ωB97M-V//ωB97X-D3(BJ) run on gaseous Ni(OAc)2, name: bis(acetato)nickel (remark: a ground state's spin is unsure) finished: Ni 3d contribution to the hole orbital after ionisation without geometry relaxation = 92 %, O 2p contribution to the hole orbital after ionisation without geometry relaxation = 8 %, r_rms of the orbital vacated on vertical ionisation = 0.9 angstrom